Calculated properties

G0W0@ωB97X-D3(BJ)//ωB97X-D3(BJ) run on gaseous CFCl, name: chlorofluoromethylene finished: vertical ionization energy from occupied level 1 (counted from the HOMO, degenerate levels as one) = 11.0 eV, vertical ionization energy from occupied level 2 (counted from the HOMO, degenerate levels as one) = 13.2 eV, vertical ionization energy from occupied level 3 (counted from the HOMO, degenerate levels as one) = 13.4 eV, vertical ionization energy from occupied level 4 (counted from the HOMO, degenerate levels as one) = 17.3 eV, vertical ionization energy from occupied level 5 (counted from the HOMO, degenerate levels as one) = 18.3 eV, vertical ionization energy from occupied level 6 (counted from the HOMO, degenerate levels as one) = 18.7 eV
G0W0@ωB97X-D3(BJ)//ωB97X-D3(BJ) run on gaseous NBr3, name: nitrogen tribromide finished: vertical ionization energy from occupied level 1 (counted from the HOMO, degenerate levels as one) = 9.8 eV, vertical ionization energy from occupied level 2 (counted from the HOMO, degenerate levels as one) = 10.6 eV, vertical ionization energy from occupied level 3 (counted from the HOMO, degenerate levels as one) = 11.0 eV, vertical ionization energy from occupied level 4 (counted from the HOMO, degenerate levels as one) = 12.0 eV, vertical ionization energy from occupied level 5 (counted from the HOMO, degenerate levels as one) = 14.4 eV, vertical ionization energy from occupied level 6 (counted from the HOMO, degenerate levels as one) = 15.6 eV
G0W0@ωB97X-D3(BJ)//ωB97X-D3(BJ) run on gaseous YH3, name: yttrium trihydride (remark: not checked against measurements) finished: vertical ionization energy from occupied level 1 (counted from the HOMO, degenerate levels as one) = 9.6 eV, vertical ionization energy from occupied level 2 (counted from the HOMO, degenerate levels as one) = 10.7 eV, vertical ionization energy from occupied level 3 (counted from the HOMO, degenerate levels as one) = 33.1 eV, vertical ionization energy from occupied level 4 (counted from the HOMO, degenerate levels as one) = 34.0 eV
G0W0@ωB97X-D3(BJ)//ωB97X-D3(BJ) run on gaseous LaH(NHMe)2, name: hydridobis(methylamido)lanthanum (remark: not checked against measurements) finished: vertical ionization energy from occupied level 1 (counted from the HOMO, degenerate levels as one) = 8.1 eV, vertical ionization energy from occupied level 2 (counted from the HOMO, degenerate levels as one) = 8.2 eV, vertical ionization energy from occupied level 3 (counted from the HOMO, degenerate levels as one) = 8.5 eV, vertical ionization energy from occupied level 4 (counted from the HOMO, degenerate levels as one) = 10.6 eV, vertical ionization energy from occupied level 5 (counted from the HOMO, degenerate levels as one) = 13.6 eV, vertical ionization energy from occupied level 6 (counted from the HOMO, degenerate levels as one) = 14.5 eV
G0W0@ωB97X-D3(BJ)//ωB97X-D3(BJ) run on gaseous Al(NEtMe2), name: (ethyldimethylamine)aluminium (remark: not checked against measurements) finished: vertical ionization energy from occupied level 1 (counted from the HOMO, degenerate levels as one) = 4.8 eV, vertical ionization energy from occupied level 2 (counted from the HOMO, degenerate levels as one) = 7.7 eV, vertical ionization energy from occupied level 3 (counted from the HOMO, degenerate levels as one) = 8.5 eV, vertical ionization energy from occupied level 4 (counted from the HOMO, degenerate levels as one) = 11.3 eV, vertical ionization energy from occupied level 5 (counted from the HOMO, degenerate levels as one) = 11.5 eV, vertical ionization energy from occupied level 6 (counted from the HOMO, degenerate levels as one) = 13.1 eV
G0W0@ωB97X-D3(BJ)//ωB97X-D3(BJ) run on gaseous MgCp(tBu), name: (tert-butyl)(cyclopentadienyl)magnesium finished: vertical ionization energy from occupied level 1 (counted from the HOMO, degenerate levels as one) = 7.9 eV
G0W0@ωB97X-D3(BJ)//ωB97X-D3(BJ) run on gaseous TiF2(OH), name: difluoro(hydroxo)titanium (remark: not checked against measurements) finished: vertical ionization energy from occupied level 1 (counted from the HOMO, degenerate levels as one) = 9.0 eV, vertical ionization energy from occupied level 2 (counted from the HOMO, degenerate levels as one) = 12.8 eV, vertical ionization energy from occupied level 3 (counted from the HOMO, degenerate levels as one) = 14.6 eV, vertical ionization energy from occupied level 4 (counted from the HOMO, degenerate levels as one) = 14.9 eV, vertical ionization energy from occupied level 5 (counted from the HOMO, degenerate levels as one) = 15.6 eV, vertical ionization energy from occupied level 6 (counted from the HOMO, degenerate levels as one) = 17.8 eV
G0W0@ωB97X-D3(BJ)//ωB97X-D3(BJ) run on gaseous HfH(NMe2)2, name: bis(dimethylamido)hydridohafnium (remark: not checked against measurements) finished: vertical ionization energy from occupied level 1 (counted from the HOMO, degenerate levels as one) = 5.9 eV, vertical ionization energy from occupied level 2 (counted from the HOMO, degenerate levels as one) = 8.5 eV, vertical ionization energy from occupied level 3 (counted from the HOMO, degenerate levels as one) = 8.8 eV, vertical ionization energy from occupied level 4 (counted from the HOMO, degenerate levels as one) = 9.9 eV, vertical ionization energy from occupied level 5 (counted from the HOMO, degenerate levels as one) = 11.3 eV, vertical ionization energy from occupied level 6 (counted from the HOMO, degenerate levels as one) = 11.5 eV
G0W0@ωB97X-D3(BJ)//ωB97X-D3(BJ) run on gaseous PO2F, name: fluorodioxophosphorus finished: vertical ionization energy from occupied level 1 (counted from the HOMO, degenerate levels as one) = 13.2 eV, vertical ionization energy from occupied level 2 (counted from the HOMO, degenerate levels as one) = 13.7 eV, vertical ionization energy from occupied level 3 (counted from the HOMO, degenerate levels as one) = 14.6 eV, vertical ionization energy from occupied level 4 (counted from the HOMO, degenerate levels as one) = 15.4 eV, vertical ionization energy from occupied level 5 (counted from the HOMO, degenerate levels as one) = 15.7 eV, vertical ionization energy from occupied level 6 (counted from the HOMO, degenerate levels as one) = 17.6 eV
G0W0@ωB97X-D3(BJ)//ωB97X-D3(BJ) run on gaseous SiF3, name: silicon trifluoride (remark: not checked against measurements) finished: vertical ionization energy from occupied level 1 (counted from the HOMO, degenerate levels as one) = 10.9 eV, vertical ionization energy from occupied level 2 (counted from the HOMO, degenerate levels as one) = 16.0 eV, vertical ionization energy from occupied level 3 (counted from the HOMO, degenerate levels as one) = 16.4 eV, vertical ionization energy from occupied level 4 (counted from the HOMO, degenerate levels as one) = 17.1 eV, vertical ionization energy from occupied level 5 (counted from the HOMO, degenerate levels as one) = 17.5 eV, vertical ionization energy from occupied level 6 (counted from the HOMO, degenerate levels as one) = 17.9 eV
G0W0@ωB97X-D3(BJ)//ωB97X-D3(BJ) run on gaseous MgCl, name: magnesium monochloride (remark: not checked against measurements) finished: vertical ionization energy from occupied level 1 (counted from the HOMO, degenerate levels as one) = 8.0 eV, vertical ionization energy from occupied level 2 (counted from the HOMO, degenerate levels as one) = 11.1 eV, vertical ionization energy from occupied level 3 (counted from the HOMO, degenerate levels as one) = 12.0 eV, vertical ionization energy from occupied level 4 (counted from the HOMO, degenerate levels as one) = 12.4 eV, vertical ionization energy from occupied level 5 (counted from the HOMO, degenerate levels as one) = 23.6 eV
G0W0@ωB97X-D3(BJ)//ωB97X-D3(BJ) run on gaseous SnH3(OSiMe3), name: trihydrido(trimethylsiloxo)tin finished: vertical ionization energy from occupied level 1 (counted from the HOMO, degenerate levels as one) = 10.1 eV
G0W0@ωB97X-D3(BJ)//ωB97X-D3(BJ) run on gaseous W(OMe), name: methoxotungsten (remark: not checked against measurements; a ground state's spin is unsure) finished: vertical ionization energy from occupied level 1 (counted from the HOMO, degenerate levels as one) = 6.6 eV, vertical ionization energy from occupied level 2 (counted from the HOMO, degenerate levels as one) = 7.9 eV, vertical ionization energy from occupied level 3 (counted from the HOMO, degenerate levels as one) = 8.1 eV, vertical ionization energy from occupied level 4 (counted from the HOMO, degenerate levels as one) = 8.1 eV, vertical ionization energy from occupied level 5 (counted from the HOMO, degenerate levels as one) = 12.0 eV, vertical ionization energy from occupied level 6 (counted from the HOMO, degenerate levels as one) = 12.4 eV
G0W0@ωB97X-D3(BJ)//ωB97X-D3(BJ) run on gaseous Se(OiPr)2, name: diisopropoxoselenium finished: vertical ionization energy from occupied level 1 (counted from the HOMO, degenerate levels as one) = 8.5 eV, vertical ionization energy from occupied level 2 (counted from the HOMO, degenerate levels as one) = 10.4 eV, vertical ionization energy from occupied level 3 (counted from the HOMO, degenerate levels as one) = 10.5 eV, vertical ionization energy from occupied level 4 (counted from the HOMO, degenerate levels as one) = 11.8 eV, vertical ionization energy from occupied level 5 (counted from the HOMO, degenerate levels as one) = 11.8 eV, vertical ionization energy from occupied level 6 (counted from the HOMO, degenerate levels as one) = 12.9 eV
G0W0@ωB97X-D3(BJ)//ωB97X-D3(BJ) run on gaseous MoBr2, name: molybdenum dibromide (remark: not checked against measurements) finished: vertical ionization energy from occupied level 1 (counted from the HOMO, degenerate levels as one) = 8.6 eV, vertical ionization energy from occupied level 2 (counted from the HOMO, degenerate levels as one) = 9.0 eV, vertical ionization energy from occupied level 3 (counted from the HOMO, degenerate levels as one) = 9.7 eV, vertical ionization energy from occupied level 4 (counted from the HOMO, degenerate levels as one) = 10.9 eV, vertical ionization energy from occupied level 5 (counted from the HOMO, degenerate levels as one) = 11.0 eV, vertical ionization energy from occupied level 6 (counted from the HOMO, degenerate levels as one) = 11.4 eV
G0W0@ωB97X-D3(BJ)//ωB97X-D3(BJ) run on gaseous CHCl=CHCl, name: (Z)-1,2-dichloroethylene finished: vertical ionization energy from occupied level 1 (counted from the HOMO, degenerate levels as one) = 9.9 eV, vertical ionization energy from occupied level 2 (counted from the HOMO, degenerate levels as one) = 11.8 eV, vertical ionization energy from occupied level 3 (counted from the HOMO, degenerate levels as one) = 12.1 eV, vertical ionization energy from occupied level 4 (counted from the HOMO, degenerate levels as one) = 12.6 eV, vertical ionization energy from occupied level 5 (counted from the HOMO, degenerate levels as one) = 14.0 eV, vertical ionization energy from occupied level 6 (counted from the HOMO, degenerate levels as one) = 14.3 eV
G0W0@ωB97X-D3(BJ)//ωB97X-D3(BJ) run on gaseous Ir(OH)2, name: dihydroxoiridium (remark: not checked against measurements; a ground state's spin is unsure; spin-contaminated) finished: vertical ionization energy from occupied level 1 (counted from the HOMO, degenerate levels as one) = 9.0 eV, vertical ionization energy from occupied level 2 (counted from the HOMO, degenerate levels as one) = 9.2 eV, vertical ionization energy from occupied level 3 (counted from the HOMO, degenerate levels as one) = 9.3 eV, vertical ionization energy from occupied level 4 (counted from the HOMO, degenerate levels as one) = 9.5 eV, vertical ionization energy from occupied level 5 (counted from the HOMO, degenerate levels as one) = 9.8 eV, vertical ionization energy from occupied level 6 (counted from the HOMO, degenerate levels as one) = 12.5 eV
G0W0@ωB97X-D3(BJ)//ωB97X-D3(BJ) run on gaseous GaHFCl, name: chlorofluorohydridogallium finished: vertical ionization energy from occupied level 1 (counted from the HOMO, degenerate levels as one) = 12.2 eV
G0W0@ωB97X-D3(BJ)//ωB97X-D3(BJ) run on gaseous SF4Cl, name: chlorotetrafluorosulfur (remark: not checked against measurements) finished: vertical ionization energy from occupied level 1 (counted from the HOMO, degenerate levels as one) = 11.0 eV, vertical ionization energy from occupied level 2 (counted from the HOMO, degenerate levels as one) = 12.5 eV, vertical ionization energy from occupied level 3 (counted from the HOMO, degenerate levels as one) = 12.9 eV, vertical ionization energy from occupied level 4 (counted from the HOMO, degenerate levels as one) = 14.3 eV, vertical ionization energy from occupied level 5 (counted from the HOMO, degenerate levels as one) = 15.1 eV, vertical ionization energy from occupied level 6 (counted from the HOMO, degenerate levels as one) = 15.8 eV
G0W0@ωB97X-D3(BJ)//ωB97X-D3(BJ) run on gaseous Ta(NEtMe), name: (ethylmethylamido)tantalum (remark: not checked against measurements) finished: vertical ionization energy from occupied level 1 (counted from the HOMO, degenerate levels as one) = 6.3 eV, vertical ionization energy from occupied level 2 (counted from the HOMO, degenerate levels as one) = 6.4 eV, vertical ionization energy from occupied level 3 (counted from the HOMO, degenerate levels as one) = 6.8 eV, vertical ionization energy from occupied level 4 (counted from the HOMO, degenerate levels as one) = 7.2 eV, vertical ionization energy from occupied level 5 (counted from the HOMO, degenerate levels as one) = 9.1 eV, vertical ionization energy from occupied level 6 (counted from the HOMO, degenerate levels as one) = 11.6 eV
G0W0@ωB97X-D3(BJ)//ωB97X-D3(BJ) run on gaseous AsMe, name: methylarsenic (remark: not checked against measurements) finished: vertical ionization energy from occupied level 1 (counted from the HOMO, degenerate levels as one) = 8.8 eV, vertical ionization energy from occupied level 2 (counted from the HOMO, degenerate levels as one) = 10.6 eV, vertical ionization energy from occupied level 3 (counted from the HOMO, degenerate levels as one) = 11.2 eV, vertical ionization energy from occupied level 4 (counted from the HOMO, degenerate levels as one) = 14.7 eV, vertical ionization energy from occupied level 5 (counted from the HOMO, degenerate levels as one) = 16.8 eV, vertical ionization energy from occupied level 6 (counted from the HOMO, degenerate levels as one) = 18.4 eV
G0W0@ωB97X-D3(BJ)//ωB97X-D3(BJ) run on gaseous InMe2(OAc), name: (acetato)dimethylindium finished: vertical ionization energy from occupied level 1 (counted from the HOMO, degenerate levels as one) = 9.8 eV
G0W0@ωB97X-D3(BJ)//ωB97X-D3(BJ) run on gaseous TaCl3, name: tantalum trichloride (remark: not checked against measurements; a ground state's spin is unsure; spin-contaminated) finished: vertical ionization energy from occupied level 1 (counted from the HOMO, degenerate levels as one) = 7.5 eV, vertical ionization energy from occupied level 2 (counted from the HOMO, degenerate levels as one) = 12.4 eV, vertical ionization energy from occupied level 3 (counted from the HOMO, degenerate levels as one) = 12.9 eV, vertical ionization energy from occupied level 4 (counted from the HOMO, degenerate levels as one) = 13.0 eV, vertical ionization energy from occupied level 5 (counted from the HOMO, degenerate levels as one) = 14.0 eV, vertical ionization energy from occupied level 6 (counted from the HOMO, degenerate levels as one) = 14.7 eV
G0W0@ωB97X-D3(BJ)//ωB97X-D3(BJ) run on gaseous MoOCl(OtBu), name: (tert-butoxo)chlorooxomolybdenum (remark: not checked against measurements) finished: vertical ionization energy from occupied level 1 (counted from the HOMO, degenerate levels as one) = 8.4 eV, vertical ionization energy from occupied level 2 (counted from the HOMO, degenerate levels as one) = 9.1 eV, vertical ionization energy from occupied level 3 (counted from the HOMO, degenerate levels as one) = 11.1 eV, vertical ionization energy from occupied level 4 (counted from the HOMO, degenerate levels as one) = 11.2 eV, vertical ionization energy from occupied level 5 (counted from the HOMO, degenerate levels as one) = 11.4 eV, vertical ionization energy from occupied level 6 (counted from the HOMO, degenerate levels as one) = 11.5 eV
G0W0@ωB97X-D3(BJ)//ωB97X-D3(BJ) run on gaseous Ag(allyl), name: (allyl)silver (remark: not checked against measurements) finished: vertical ionization energy from occupied level 1 (counted from the HOMO, degenerate levels as one) = 7.5 eV, vertical ionization energy from occupied level 2 (counted from the HOMO, degenerate levels as one) = 10.3 eV, vertical ionization energy from occupied level 3 (counted from the HOMO, degenerate levels as one) = 11.6 eV, vertical ionization energy from occupied level 4 (counted from the HOMO, degenerate levels as one) = 11.7 eV, vertical ionization energy from occupied level 5 (counted from the HOMO, degenerate levels as one) = 12.1 eV, vertical ionization energy from occupied level 6 (counted from the HOMO, degenerate levels as one) = 12.3 eV
G0W0@ωB97X-D3(BJ)//ωB97X-D3(BJ) run on gaseous MoMe5, name: pentamethylmolybdenum (remark: not checked against measurements) finished: vertical ionization energy from occupied level 1 (counted from the HOMO, degenerate levels as one) = 7.3 eV, vertical ionization energy from occupied level 2 (counted from the HOMO, degenerate levels as one) = 9.4 eV, vertical ionization energy from occupied level 3 (counted from the HOMO, degenerate levels as one) = 10.0 eV, vertical ionization energy from occupied level 4 (counted from the HOMO, degenerate levels as one) = 10.4 eV, vertical ionization energy from occupied level 5 (counted from the HOMO, degenerate levels as one) = 10.8 eV, vertical ionization energy from occupied level 6 (counted from the HOMO, degenerate levels as one) = 12.4 eV
G0W0@ωB97X-D3(BJ)//ωB97X-D3(BJ) run on gaseous In(OMe), name: methoxoindium finished: vertical ionization energy from occupied level 1 (counted from the HOMO, degenerate levels as one) = 8.9 eV
G0W0@ωB97X-D3(BJ)//ωB97X-D3(BJ) run on gaseous Ti(O)H2, name: dihydridooxotitanium (remark: not checked against measurements) finished: vertical ionization energy from occupied level 1 (counted from the HOMO, degenerate levels as one) = 10.7 eV, vertical ionization energy from occupied level 2 (counted from the HOMO, degenerate levels as one) = 11.4 eV, vertical ionization energy from occupied level 3 (counted from the HOMO, degenerate levels as one) = 12.6 eV, vertical ionization energy from occupied level 4 (counted from the HOMO, degenerate levels as one) = 12.7 eV, vertical ionization energy from occupied level 5 (counted from the HOMO, degenerate levels as one) = 27.6 eV
G0W0@ωB97X-D3(BJ)//ωB97X-D3(BJ) run on gaseous GaCpMe, name: (cyclopentadienyl)(methyl)gallium (remark: not checked against measurements) finished: vertical ionization energy from occupied level 1 (counted from the HOMO, degenerate levels as one) = 6.9 eV, vertical ionization energy from occupied level 2 (counted from the HOMO, degenerate levels as one) = 8.4 eV, vertical ionization energy from occupied level 3 (counted from the HOMO, degenerate levels as one) = 8.7 eV, vertical ionization energy from occupied level 4 (counted from the HOMO, degenerate levels as one) = 10.7 eV, vertical ionization energy from occupied level 5 (counted from the HOMO, degenerate levels as one) = 11.5 eV, vertical ionization energy from occupied level 6 (counted from the HOMO, degenerate levels as one) = 13.0 eV
G0W0@ωB97X-D3(BJ)//ωB97X-D3(BJ) run on gaseous CF3C≡CH, name: 3,3,3-trifluoropropyne finished: vertical ionization energy from occupied level 1 (counted from the HOMO, degenerate levels as one) = 12.2 eV, vertical ionization energy from occupied level 2 (counted from the HOMO, degenerate levels as one) = 15.4 eV, vertical ionization energy from occupied level 3 (counted from the HOMO, degenerate levels as one) = 15.5 eV, vertical ionization energy from occupied level 4 (counted from the HOMO, degenerate levels as one) = 16.2 eV, vertical ionization energy from occupied level 5 (counted from the HOMO, degenerate levels as one) = 17.2 eV, vertical ionization energy from occupied level 6 (counted from the HOMO, degenerate levels as one) = 18.9 eV
G0W0@ωB97X-D3(BJ)//ωB97X-D3(BJ) run on gaseous NO2, name: nitrogen dioxide (remark: not checked against measurements) finished: vertical ionization energy from occupied level 1 (counted from the HOMO, degenerate levels as one) = 11.4 eV, vertical ionization energy from occupied level 2 (counted from the HOMO, degenerate levels as one) = 13.0 eV, vertical ionization energy from occupied level 3 (counted from the HOMO, degenerate levels as one) = 13.8 eV, vertical ionization energy from occupied level 4 (counted from the HOMO, degenerate levels as one) = 14.1 eV, vertical ionization energy from occupied level 5 (counted from the HOMO, degenerate levels as one) = 18.3 eV, vertical ionization energy from occupied level 6 (counted from the HOMO, degenerate levels as one) = 19.0 eV
G0W0@ωB97X-D3(BJ)//ωB97X-D3(BJ) run on gaseous TaOI, name: iodooxotantalum (remark: not checked against measurements; a ground state's spin is unsure) finished: vertical ionization energy from occupied level 1 (counted from the HOMO, degenerate levels as one) = 8.0 eV, vertical ionization energy from occupied level 2 (counted from the HOMO, degenerate levels as one) = 8.4 eV, vertical ionization energy from occupied level 3 (counted from the HOMO, degenerate levels as one) = 10.2 eV, vertical ionization energy from occupied level 4 (counted from the HOMO, degenerate levels as one) = 10.2 eV, vertical ionization energy from occupied level 5 (counted from the HOMO, degenerate levels as one) = 10.5 eV, vertical ionization energy from occupied level 6 (counted from the HOMO, degenerate levels as one) = 11.4 eV